Simulation summary

| formula | system | method | mean Bader charge of the O bonded to it (before the kick) [e] |
|---|---|---|---|
| monolayer of MoS2, then modified (added O: 5.7 per nm²) | recoil ejection of MoO6S from the surface, kick along the outward normal to the group MoO6S as a whole, which has 1 Mo-O bond to the surface and whose Mo lies 2.66 Å below the highest atom, 1.40 nm² cell at 0 K | DFT (r2SCAN) | -1.04 |